Computed values

Experiment gives unstrained Cs2PtCl6 (Fm-3m) a density of 4.197 g/cm³. When Cs2PtCl6 (Fm-3m) (+0.75% uniaxial strain along [001]) is calculated with PBE, the density is 3.750 g/cm³, the mean distance to the nearest neighbour is 2.664 Å, the shortest distance from Pt to its first shell of neighbours is 2.353 Å, the longest distance from Pt to its first shell of neighbours is 2.353 Å and the mean transverse strain is -0.205 %.
When NbHfSr2O6 (P4/mmm) is calculated with PBEsol, the volume is 13.4 Å³ per atom.
When Al4Se3S (P3m1) (on the lattice of Ga4Se3S) is calculated with PBE+D3(BJ), the elastic constant C33 is 44.25 GPa and the elastic constant C44 is 12.74 GPa.
We ran PBE on Ti4CoNi3Si4 (Pm) (-2% biaxial strain in the (001) plane) and found that its lattice constant a is 6.031 Å, its lattice constant b is 3.588 Å, its lattice constant c is 7.123 Å, its density is 5.805 g/cm³, its mean distance to the nearest neighbour is 2.376 Å and its shortest distance from Si to its first shell of neighbours is 2.275 Å.